First-principles data

Ca3HfZr2N6 (C2/m) by HSE06 -> average distance between Hf and its 6 nearest neighbours 2.237 angstrom, average distance between Zr and its 6 nearest neighbours 2.247 angstrom
ordered Hf0.5Zr0.5TaSe4 (C2/m) by r²SCAN+D3(BJ) -> average distance between Hf and its 6 nearest neighbours 2.641 angstrom, average distance between Zr and its 6 nearest neighbours 2.659 angstrom
BaPbHfZrO6 (Cm) by r2SCAN -> average distance between Hf and its 6 nearest neighbours 2.089 angstrom, average distance between Zr and its 6 nearest neighbours 2.109 angstrom
ordered Hf0.5Zr1.5TaN3 (C2) by r2SCAN -> average distance between Hf and its 6 nearest neighbours 2.220 angstrom, average distance between Zr and its 6 nearest neighbours 2.276 angstrom